Computed values

compound; symmetry; method; remark; largest atomic moment [μB]
La2TbTiO6; P-62m; r2SCAN+U; 4f moments left out; 0.11